| compound | space group | functional | cell volume per atom [Å³/atom] |
|---|---|---|---|
| EuIn4Pt | Cmcm | DFT-r2SCAN | 24 |
| As6Ca5Ge2 | Pbam | DFT-r2SCAN | 24 |
| CuMg2Pd3 | P4/mmm | DFT-r2SCAN | 15 |
| Br8KLaPb2 | P2/m | r2SCAN+rVV10 | 37 |
| CsF6Mo | Immm | r2SCAN+U | 29 |
| Li2RhSi2 | R-3m | DFT-r2SCAN | 12 |
| CrSe6Ta3 | P6322 | DFT-r2SCAN | 20 |
| Ac4Cu3GaO12 | Im-3m | DFT-r2SCAN | 12 |